DFT results

r2SCAN+rVV10 predicts that the reaction BuPO3H2 → O2P(OH)Bu* + H* (by O-H scission; BuPO3H2 = butylphosphonic acid) on bare Cu(111) surface (1.48 nm² periodic slab model) has a Bader atomic charge of the Cu atom taking part in the reaction, at the transition state of 0.02 e, a Bader atomic charge of the O atom taking part in the reaction, at the transition state of -1.43 e and a Bader atomic charge of the H atom taking part in the reaction, at the transition state of 0.10 e.